First-principles data

Task: estimate the r2SCAN on HSE06 geometries result for the Si vacancy complexed with a F substitutional on C (VSi–FC) in 4H-SiC (4H polytype, charge 0, spin 1/2, on the hexagonal site of C and the quasi-cubic site of Si, about C1 symmetry, nucleus: Si with 4 C at 1.83 to 1.90 Å, 1.83 Å from the atom with the most spin, the highest in isotropic coupling's size of 3 such).
Answer: net spin within the atom's Voronoi cell 0.004 electrons

Q: What does ωB97X-D3(BJ) give for gaseous RuH(CH2CHCHCH2)(SiHCl2)(CO)2 (remark: a species has a lower, rearranged form)?
A: The dipole moment is 5.46 D.

Q: What does r2SCAN+rVV10 give for monolayer PtS2 supported by a polar CuInP2S6 monolayer (√3×√3 on 1×1 cells, rotated by 30°, the polar layer strained to fit, as the polar layer's dipole switches from away from PtS2 to toward it) (remark: not checked against measurements)?
A: The ΔE per unit area is -2.36 meV/Å^2, the Δ[φ(vacuum above) − φ(vacuum below)] is 1.079 V, the change in conduction band alignment (CBM of PtS2 referenced to the polar layer's CBM) is -0.693 eV and the Δ[⟨φ⟩(PtS2 atoms) − ⟨φ⟩(polar-layer atoms)] is 0.606 V.

Q: What does rev-vdW-DF2 give for the band of the scissor of CH2 bonded to C and Zn (one mode per cell) at the reacting site after the step O-H* + ZnEt2 → O-ZnEt* + C2H6 on hydroxylated m-HfO2(-111) with 2.3 terminal and 2.3 bridging OH groups per nm² (1.3 nm² cell) (remark: not checked against measurements; the product may have lower forms)?
A: The surface-normal component of the infrared intensity per cell is 1.4 km/mol.

Q: What does r2SCAN+rVV10 give for the reaction H(g) → H(surface) on initially bare NiSi(010), in the setting Pnma, whose b is the shortest axis, after adsorbing 14.2 H per nm² (1.13 nm² cell) (remark: not checked against measurements; a rebuilt layer, which a real surface needn't reach; the starting surface has a lower form)?
A: The mean energy change of the reaction on going from zero to this coverage is -2.70 eV.

Task: estimate the r2SCAN meta-GGA result for interstitial Cr (Cr_i) in B4 C1 (space group Cm) (remark: this charge state isn't settled).
Answer: net atomic charge of Cr from Bader analysis, defect charge state +1 1.00 e and net atomic charge of Cr from Bader analysis, defect charge state -1 0.79 e

Q: What does r2SCAN+rVV10 give for the etch step (*Si)3SiCl + HF(g) → (*Si)3SiF + HCl(g) (HF replacing Cl) on Si(111), with one Cl on each top Si atom (1.15 nm² cell) (remark: its k-points omit Γ, so the gap may be too wide)?
A: The position of the slab's highest filled level prior to reaction, with the vacuum level set to zero is -6.03 eV, the slab LUMO energy vs. vacuum before the reaction step is -4.70 eV and the top of the slab's occupied states relative to vacuum at the end of the step, with any evolved gas removed is -6.09 eV.

Q: What does ωB97X-D3(BJ) give for the first-order saddle point on the gas-phase ligand-exchange pathway from AlH(CH3)2 + Zn(C2H5)2 to AlH(C2H5)(CH3) + Zn(C2H5)(CH3) (singlet path)?
A: The bond-forming Zn···C distance is 2.37 angstrom and the Mayer bond order (MBO) of the Zn–C bond being formed is 0.33.

Q: What does a collision-limit estimate on PBE0-D3(BJ) give for the gas-phase reaction ZrCpBr3 → ZrCpBr2 + Br (remark: not checked against measurements)?
A: The log10 of the upper-bound first-order rate constant (s⁻¹) in the high-pressure limit at 200 °C is -24.7, the log10 of the upper-bound first-order rate constant (s⁻¹) in the high-pressure limit at 300 °C is -17.3 and the log10 of the upper-bound first-order rate constant (s⁻¹) in the high-pressure limit at 400 °C is -12.0.

Task: estimate the PBE0-D3(BJ)//ωB97X-D3(BJ) result for the gas-phase dissociative electron attachment e⁻ + RhCp(CO)(CNMe) → RhCp(CNMe)⁻ + CO (CNMe: methyl isocyanide) (remark: not checked against measurements).
Answer: reaction threshold energy from thermochemistry at 0 K 1.37 eV

Q: What does r2SCAN meta-GGA give for an O atom (bonded to 3 In; 3.71 Å from the defect) at interstitial H (charge -1; as a hydroxyl; nearest metals In at 2.5 Å, In at 2.5 Å, In at 2.7 Å, Zn at 2.8 Å and Zn at 2.8 Å) in amorphous InGaZnO4 (cooled at 3 K/ps) (remark: not checked against measurements; a learned potential made the glass; it may ionize in a larger cell; metals trap two of the electrons, and in HSE06 such forms are almost never as stable as charge +1; includes a lasting rearrangement of the glass; without the cell's charged background, about 0.2 eV higher per unit of positive charge; with the core hole its sign may differ)?
A: The initial-state chemical shift of the O 1s binding energy from its mean in the defect-free film is -0.36 eV and the O 1s binding energy shift without final-state effects, relative to the same atom in the absence of the defect is 0.15 eV.

Task: estimate the GGA-PBEsol result for interstitial tungsten atom at the 1/2⟨111⟩ edge dislocation in W (space group Im-3m) (Burgers vector 1/2⟨111⟩, line along ⟨112⟩, glide plane (110), one defect per 7.7 Å of line).
Answer: distance r from the core center, most stable site 1.8 angstrom and ΔV/V (Voronoi) of its most favorable site in the clean core 12.9 %

Q: What does ωB97M-V//r2SCAN+rVV10 give for EtSH adsorbed on bare β-Si3N4(0001) (coverage 0.67 per nm², reacted: split into C2H5S (on N and Si) and H (on Si), 1 S-H bond opened) (remark: not checked against measurements; the surface is metastable, as it has a lower form; other products may be lower)?
A: The reaction energy for chemisorption from the gas, with reaction at the surface (negative = exothermic) is -3.30 eV.

Task: estimate the HISS result for a first-layer C_Si antisite with one dangling bond and three C nearest neighbors close to the SiO2 interface on the polar surfaces of 4H-SiC (model 4) (0.9 Å into the 4H-SiC from interface 1, the Si face, (0001), of 4H-SiC against SiO2, total charge 0, reaction: C-H + H2O → C-OH + H2) (remark: one path at one site in one model; not checked against measurements).
Answer: barrier for the forward reaction 5.16 eV

Q: What does RPBE//rev-vdW-DF2 give for the dissociation of adsorbed Al(CH3)Cl into adsorbed Al(CH3) and Cl on Rh(211)?
A: The activation energy from the adsorbed reactant is 0.16 eV.

Task: estimate the DLPNO-CCSD(T)/CBS//B3LYP-D4 plus ωB97M-V/SMD solvation with no outer waters and a literature proton hydration energy result for the aqueous equilibrium [NbOF(OH)2(H2O)2] ⇌ [NbOF(OH)3(H2O)]⁻ + H⁺ (remark: the same calculation in ωB97M-V/SMD missed its lab check; the method's mean absolute error on like measurements is 4.4 log units).
Answer: −log₁₀ K_a (T = 25 °C) 7.1

Q: What does r2SCAN-D4/SMD//B3LYP-D4 give for Si–C bond cleavage by aqueous F⁻ in the low-k organosilicate cluster model Si(OSiH3)(OH)2-CH3 (3 further explicit waters, etchant at 1 mol/L, associative path) (remark: this method missed its lab check; the change with temperature is unreliable)?
A: The lg(k/s⁻¹) per bond from Eyring theory at 80 °C and c(etchant) = 1 mol/L is -11.2.

Q: What does transition-state theory on ωB97M-V//r2SCAN+rVV10 give for the reaction [CHO2]* + Ru(tmm)(CO)3 → [CHO2]Ru(tmm)(CO)2* + CO (Ru(tmm)(CO)3 = tricarbonyl(trimethylenemethane)ruthenium) at a full inhibitor layer of HCOOH (bound by HCOOH + OH* → CHO2* + H2O; 1.4 per nm²) on methylated amorphous SiO2 (a model of SiOCH), with 2.8 Si-CH3 and 1.4 OH per nm² (1.45 nm² cell, gas at 10 Pa) (remark: not checked against measurements; an unconfirmed saddle; one patch of a glass that a learned potential made; the slab may have a lower form; with estimated vibrations)?
A: The log10 of net reaction events per site per second at 150 °C, disregarding competing reactions is -17.5, the log10 of net reaction events per site per second at 250 °C, disregarding competing reactions is -14.3 and the log10 of net reaction events per site per second at 350 °C, disregarding competing reactions is -12.1.

Task: estimate the r2SCAN meta-GGA result for wurtzite GaN doped with Zn on 18.8% of cation sites and charge-compensated by vacancies on 6.25% of the N sites (stress-free, one quasi-random Ga39Zn9N45 cell, uniform polarization reversal through the layered hexagonal structure) (remark: not checked against measurements).
Answer: ferroelectric switching energy barrier 360.5 meV per formula unit and energy of the polarization-reversed state with respect to the starting state, for a fixed dopant arrangement 14.4 meV per formula unit

Task: estimate the r2SCAN-D4/SMD//B3LYP-D4 result for the transformation of H2O plus SiH(OH)(SiH3)2 into SiH(OH)2(SiH3) plus SiH4 under aqueous conditions (undissociated molecules at 1 mol/L in pure water, no explicit solvent) (remark: checked against only a few measurements).
Answer: Gibbs free energy of reaction at 25 °C -100.7 kJ mol⁻¹

Q: What does r2SCAN meta-GGA give for tetragonal P42/nmc ZrO2 with Ca substituting 3.12% of the cation sites and charge-compensating vacancies on 1.56% of the O sites (clamped to the polar phase's (001) plane at -1% biaxial strain, in its own lowest orientation, one quasi-random Zr31CaO63 cell) (remark: the same calculation in r2SCAN+rVV10 missed its lab check)?
A: The tr(ε^S)/3 (static, relative) is 47.6, the static permittivity normal to the film at fixed strain, with its fourfold axis in the film's plane is 65.3, the lowest principal static dielectric constant at constant strain is 19.4, the intermediate principal value of the clamped static dielectric tensor is 56.3 and the highest principal component of the static clamped-strain permittivity is 67.3.

Task: estimate the optB88-vdW//rev-vdW-DF2 result for the reaction Ru(EtCp)2* + O* → Ru(EtCp)* + cyclo[C(CH2CH3)(O)CHCHCHCH]* on Ru(0001) precovered with 5.0 O per nm² (1.59 nm² cell) (remark: the same calculation in rev-vdW-DF2 missed its lab check on clean surfaces' barriers; the clean surface's value is doubtful; DFT didn't follow the whole path; the clean surface's cell may differ in width; it binds differently on the clean surface).
Answer: change in transition-state energy from the clean surface, with both energies relative to the gas 1.42 eV

Q: What does r2SCAN+rVV10//rev-vdW-DF2 give for the reaction Ni(CO)4* → Ni(CO)3* + CO* on Al/Ni-terminated NiAl(110) precovered with 3.2 CH3 per nm² (0.94 nm² cell) (remark: the same calculation in rev-vdW-DF2 missed its lab check on clean surfaces' barriers; it binds differently on the clean surface)?
A: The change in transition-state energy from the clean surface, with both energies relative to the gas is -1.57 eV.

Task: estimate the r2SCAN meta-GGA result for an In atom (neighbours O at 2.10, 2.16, 2.18, 2.19 and 2.20 Å; nearest metal Ga at 2.97 Å; 2.5 Å from the defect) at an O vacancy (charge +1; the missing O was bonded to 1 In, 1 Ga and 2 Zn; nearest metals Zn at 2.1 Å, Zn at 2.1 Å, In at 2.5 Å, Ga at 2.9 Å and Ga at 3.2 Å) in amorphous oxide with a metal composition of In:Ga:Zn = 3:1:2 (remark: a learned potential made the glass; it may ionize in a larger cell; this form is never the stable one in HSE06).
Answer: s-orbital spin population in the atom's PAW sphere 0.007 electrons, atomic p spin population (PAW sphere) 0.003 electrons and d spin density integrated over the atom's PAW sphere 0.002 electrons